Task: estimate the r2SCAN result for the (010) surface of RuIrCo4 (space group Amm2) (6.5 Å film).
Answer: net moment 1.4 μB per atom

Task: estimate the PBEsol result for V4AgTe8 (space group F-43m).
Answer: density of states within about 0.4 eV of the Fermi level 0.571 states/eV per atom, spin polarisation near the Fermi level 19.42 %, shear modulus (Hill average) 17.54 GPa, Young's modulus (Hill average) 47.52 GPa, elastic constant C11 78.28 GPa and elastic constant C12 42.66 GPa

Task: estimate the SOGGA11 result for monoclinic NbSr$_{4}$Sb$_{3}$O$_{14}$ (space group Cm, No. 8).
Answer: mean electron mass 0.53 electron masses

Task: estimate the r2SCAN+D3(BJ)-ATM result for a tetragonal VAg$_{2}$KO$_{4}$(100) slab (space group I$\bar{4}$2m, No. 121) (5.8 Å film).
Answer: electron affinity 4.0 eV

Task: estimate the HSE06+D3(BJ) result for monoclinic PtSSe (space group Cm, No. 8).
Answer: computed gap between filled and empty levels 0.000 eV

Task: estimate the PBEsol result for the $\mathrm{V_{Ta}}^{0}$ defect in cubic Ru$_{3}$TaB (space group Pm$\bar{3}$m, No. 221) (35-atom cell).
Answer: density of states within about 0.4 eV of the Fermi level 0.554 states/eV per atom

Q: What does r2SCAN+SOC give for a tetragonal Zr$_{3}$Hf$_{2}$C$_{2}$N$_{3}$(110) slab (space group I4/mmm, No. 139) (9.2 Å film)?
A: The density of states within about 0.2 eV of the Fermi level is 0.193 states/eV per atom.

Task: estimate the r2SCAN+D3(BJ) result for the $\mathrm{As_{Se}}$ defect (site 4 of 5) in monoclinic Sn$_{4}$HfSe$_{10}$ (space group C2/m, No. 12) (1 in 20).
Answer: lattice constant a 13.73 Å, lattice constant b 3.816 Å, lattice constant c 14.80 Å, mean distance from the doped site to its 3 nearest neighbours 2.699 Å and change in volume per atom -1.629 %

Task: estimate the PBEsol result for a (001) surface slab of Ni$_{2}$Ir$_{5}$Fe$_{2}$ (about 11 Å thick (on the ordered crystal's own axes), with Ru for the outermost Fe).
Answer: work function 5.3 eV

Q: What does vdW-DF2 give for a (110) film of MgScZr2 (about 9 Å thick, with Li for the outermost Mg)?
A: The work function is 2.8 eV.

Q: What does TM give for Ta4NbV3W4Mo4 (space group Amm2)?
A: The computed band gap is 0.0 eV.

Q: What does PBEsol give for the (010) surface of BaAg2VS4 (space group I222) (7.0 Å film)?
A: The density of states within about 0.2 eV of the Fermi level is 0.414 states/eV per atom, the spin polarisation near the Fermi level is 99.89 % and the largest spin moment on one atom is 0.867 μB.

Q: What does PBEsol give for a neutral In vacancy (site 2 of 2) in In3GaN4 (space group P-4m2) (32-atom cell, from the pure elements) (remark: doubtful)?
A: The defect formation energy is 6.4 eV.

Task: estimate the r2SCAN result for a tetragonal AlMn$_{2}$(101) slab (space group I4/mmm, No. 139) (10.5 Å film) (remark: doubtful).
Answer: mean distance to the nearest neighbour 2.334 Å, distance between the film's outermost nuclei 9.258 Å and shortest distance between two atoms 2.147 Å

Q: What does r2SCAN give for tetragonal Au$_{4}$ScCa (space group P4/mmm, No. 123)?
A: The density of states within about 0.4 eV of the Fermi level is 0.426 states/eV per atom.

Task: estimate the r2SCAN result for a tetragonal NiScMg(110) slab (space group P4/mmm, No. 123) (4.5 Å film).
Answer: mean distance to the nearest neighbour 2.563 Å, distance between the film's outermost nuclei 2.897 Å and shortest distance between two atoms 2.433 Å

Task: estimate the PBEsol result for a hexagonal Ag$_{6}$Y$_{2}$Ca(10$\bar{1}$0) slab (space group P6/mmm, No. 191) (14.0 Å film).
Answer: surface energy 1.2 J/m²

Task: estimate the PET-OMat-S (machine-learned potential) result for W substituting for Ti (10-fold site) in Ti3Co5 (space group Cmmm) (1 in 12).
Answer: substitution energy 1.0 eV

Task: estimate the M08-HX result for a neutral Ge-on-Hf antisite in HfGeO4 (space group P21212) (24-atom cell).
Answer: computed widest gap near the Fermi level 8.167 eV and computed gap between filled and empty levels 8.167 eV

Q: What does PET-MAD-S 1.6 (machine-learned potential) give for Sr4Pt2Cd6Al5Ga3 (space group Fmm2)?
A: The volume is 23 Å³ per atom.

Task: estimate the r2SCAN result for the $\mathrm{O_{N}}$ defect in cubic PdCr$_{3}$N (space group Pm$\bar{3}$m, No. 221) (25% O) (remark: not the ground state; doubtful).
Answer: density of states within about 0.4 eV of the Fermi level 1.240 states/eV per atom

Task: estimate the HSE06 result for a monoclinic TiBaS$_{4}$(110) slab (space group C2/c, No. 15) (12.7 Å film).
Answer: computed smallest direct gap 2.349 eV

Task: estimate the MACE-MPA-0 (machine-learned potential) result for the (110) surface of NiCuAl (space group I4mm) (8.2 Å film).
Answer: surface energy 1.4 J/m²

Q: What does HSE06 give for a (100) surface slab of ZrS (zirconium monosulfide) (about 9 Å thick, with Te for the outermost S)?
A: The computed band gap is 0.0 eV.

Q: What does DD-r2SCANH give for rhombohedral BiSrBaAt (space group R3m, No. 160)?
A: The computed widest gap near the Fermi level is 1.901 eV and the computed gap between filled and empty levels is 1.901 eV.

Task: estimate the PBEsol result for orthorhombic Mn$_{2}$FeV$_{3}$Ge$_{2}$N$_{2}$ (space group Fmm2, No. 42) (remark: doubtful).
Answer: density 7.329 g/cm³, mean distance to the nearest neighbour 2.004 Å, lattice constant a 7.500 Å, lattice constant b 7.673 Å, lattice constant c 7.746 Å and mean distance from Fe to its 2 nearest neighbours 1.850 Å

Q: What does PBEsol give for a monoclinic ordered Mg$_{0.25}$Cd$_{0.75}$Te(010) slab (space group Cm, No. 8) (11.5 Å film)?
A: The surface energy is 0.3 J/m².

Q: What does r2SCAN+D3(BJ) give for a neutral Rh-on-Ge antisite in La2Rh3Ge (space group R-3m) (24-atom cell)?
A: The density of states within about 0.4 eV of the Fermi level is 0.481 states/eV per atom.

Task: estimate the MS-B86bl result for B substituting for C in NaCN4H3O (space group Pmma) (1 in 4).
Answer: net spin moment of the cell 1 μB and largest spin moment on one atom 0.148 μB

Task: estimate the r2SCAN result for Sc6RhAs2 (space group P31m).
Answer: density of states within about 0.4 eV of the Fermi level 1.079 states/eV per atom

Task: estimate the r2SCAN result for the (001) surface of NaReO4 (space group I41/a) (11.5 Å film).
Answer: mean distance to the nearest neighbour 1.865 Å, distance between the film's outermost nuclei 10.75 Å and shortest distance between two atoms 1.731 Å

Q: What does r2SCAN give for the (001) surface of Mg2LaY2 (space group Cmcm) (11.0 Å film)?
A: The mean distance to the nearest neighbour is 3.308 Å, the distance between the film's outermost nuclei is 8.697 Å and the shortest distance between two atoms is 3.242 Å.